Calculated properties

Within r²SCAN+rVV10, a cubic YNiSb(100)/tetragonal TmOI(001) stack is found to have a separation work of 0.521 J/m², a shortest distance across the interface of 2.70 Å and an interface dipole Δ of 0.525 eV.
I41/amd CaCrO4(100) on Fd-3m Ge(111) was studied in r²SCAN+rVV10, where its separation work equals 0.866 J/m², its shortest distance across the interface equals 1.88 Å and its interface dipole Δ equals 0.533 eV.
Within r²SCAN+rVV10, Fm-3m Ir(111) on R-3m GeSb2Te4(0001) (remark: this method failed a lab check: work of separation) is found to have a separation work of 1.74 J/m².
an orthorhombic Cu3Al(001)/hexagonal C(0001) stack was studied in r²SCAN+rVV10, where its separation work equals 0.490 J/m², its shortest distance across the interface equals 3.03 Å and its interfacial contact potential equals 0.476 eV.
a cubic Au(111)/tetragonal SrZnF4(101) stack was studied in r²SCAN+rVV10 (remark: this method failed a lab check: work of separation), where its separation work equals 0.573 J/m².
Within r²SCAN+rVV10, Pnma CaTiO3(001) on I-42d CuInS2(110) is found to have a separation work of 1.10 J/m², a shortest distance across the interface of 2.19 Å and an interface dipole Δ of -1.09 eV.
an orthorhombic CuSe2(010)/hexagonal ZrB2(10-11) stack was studied in r²SCAN+rVV10, where its separation work equals 2.32 J/m², its shortest distance across the interface equals 2.02 Å and its interfacial contact potential equals 1.13 eV.
Within r²SCAN+rVV10, a cubic V3Ge(100)/hexagonal Cr2AlC(0001) stack is found to have a separation work of 5.28 J/m², a shortest distance across the interface of 2.45 Å and an interfacial contact potential of -0.538 eV.
Within r²SCAN+rVV10, an orthorhombic CuSbS2(001)/monoclinic TaON(111) stack is found to have a separation work of 0.767 J/m², a shortest distance across the interface of 2.15 Å and an interface dipole Δ of -0.661 eV.
a cubic RuAl(110)/orthorhombic In4Te3(010) stack, coincidence cell 2 was studied in r²SCAN+rVV10 (remark: this method failed a lab check: work of separation), where its separation work equals 1.56 J/m².
I4/mcm Ni2B(211) on Fm-3m Cu(110), fit 4 was studied in r²SCAN+rVV10, where its separation work equals 3.57 J/m², its shortest distance across the interface equals 2.07 Å and its interfacial contact potential equals 0.724 eV.
Within r²SCAN+rVV10, an orthorhombic Cd2GeAs4(100)/rhombohedral Bi2Se3(0001) stack is found to have a separation work of 0.299 J/m², a shortest distance across the interface of 2.50 Å and an interface dipole Δ of 0.195 eV.
a cubic ZnGa2O4(100)/cubic PtP2(100) stack was studied in r²SCAN+rVV10, where its separation work equals 2.22 J/m², its shortest distance across the interface equals 1.62 Å and its interface dipole Δ equals -0.617 eV.
Within r²SCAN+rVV10, a cubic Mo(100)/tetragonal ZnP2(001) stack (remark: this method failed a lab check: work of separation) is found to have a separation work of 3.36 J/m².
C2/m CuAl(11-2) on Imma Zn2SnO4(100) [spinel (110)] was studied in r²SCAN+rVV10 (remark: this method failed a lab check: work of separation), where its separation work equals 2.28 J/m².
an orthorhombic K2Se3(110)/orthorhombic Rb2Se3(110) stack was studied in r²SCAN+rVV10, where its separation work equals 0.550 J/m², its shortest distance across the interface equals 3.28 Å and its interface dipole Δ equals 0.235 eV.
a cubic AuZn(110)/tetragonal CoPt(001) stack, coincidence cell 4 was studied in r²SCAN+rVV10, where its separation work equals 3.77 J/m², its shortest distance across the interface equals 2.53 Å and its interfacial contact potential equals 0.420 eV.
an orthorhombic Zn2SnO4(011) [spinel (111)]/hexagonal MoTe2(0001) stack, coincidence cell 2 was studied in r²SCAN+rVV10, where its separation work equals 0.412 J/m², its shortest distance across the interface equals 3.15 Å and its interface dipole Δ equals 0.665 eV.
Within r²SCAN+rVV10, a hexagonal NbN(10-10)/cubic TiN(100) stack is found to have a separation work of 3.80 J/m², a shortest distance across the interface of 2.01 Å and an interfacial contact potential of 2.64 eV.
Cd(0001) deposited on ZrN(001) was studied in r²SCAN+rVV10, where its ideal work of separation (W_sep) equals 1.31 J/m², its adhesion energy Wad (capped at twice the metal's surface energy) equals 0.919 J/m², its θc equals 0 degrees and its interfacial separation equals 3.01 Å.
a hexagonal Hf(0001)/tetragonal Cu2ZnSiTe4(103) stack, coincidence cell 3 was studied in r²SCAN+rVV10 (remark: this method failed a lab check: work of separation), where its separation work equals 2.54 J/m².
an orthorhombic LaYO3(100)/orthorhombic SiS2(010) stack was studied in r²SCAN+rVV10, where its separation work equals 0.338 J/m², its shortest distance across the interface equals 3.02 Å and its interface dipole Δ equals 0.283 eV.
Within r²SCAN+rVV10, Pnma IrSi(010) on P-3m1 Ta2C(01-11), fit 2 is found to have a separation work of 3.85 J/m², a shortest distance across the interface of 2.06 Å and an interfacial contact potential of 0.457 eV.
Pmmn Cu3Sn(001) on R-3m CsICl2(01-12) was studied in r²SCAN+rVV10 (remark: this method failed a lab check: work of separation), where its separation work equals 0.685 J/m².
an orthorhombic BaZnF4(010)/orthorhombic Sr2Nb2O7(010) stack was studied in r²SCAN+rVV10, where its separation work equals 0.673 J/m², its shortest distance across the interface equals 2.44 Å and its interface dipole Δ equals 0.0230 eV.
Within r²SCAN+rVV10, an orthorhombic FeB(001)/cubic Cu3Au(111) stack is found to have a separation work of 2.96 J/m² and a shortest distance across the interface of 2.07 Å.
a cubic NdSe(100)/rhombohedral Sb2Te2Se(0001) stack was studied in r²SCAN+rVV10 (remark: this method failed a lab check: work of separation), where its separation work equals 0.749 J/m².
a hexagonal ZrTe(10-11)/monoclinic Zn2V2O7(110) stack was studied in r²SCAN+rVV10 (remark: this method failed a lab check: work of separation), where its separation work equals 2.37 J/m².
Within r²SCAN+rVV10, a tetragonal YSi2(001)/monoclinic Pb2O3(10-1) stack (remark: this method failed a lab check: work of separation) is found to have a separation work of 3.51 J/m².
Within r²SCAN+rVV10, Pm-3m VTc(100) on Ccce AuSn4(010) is found to have a separation work of 3.50 J/m², a shortest distance across the interface of 2.78 Å and an interfacial contact potential of -0.313 eV.
a tetragonal Ti5Te4(110)/W(110) (Im-3m) stack was studied in r²SCAN+rVV10, where its separation work equals 2.32 J/m², its shortest distance across the interface equals 2.58 Å and its interfacial contact potential equals -1.17 eV.
Within r²SCAN+rVV10, an orthorhombic Ni3B(011)/cubic HfMo2(100) stack, coincidence cell 2 is found to have a separation work of 5.51 J/m², a shortest distance across the interface of 2.19 Å and an interfacial contact potential of 0.787 eV.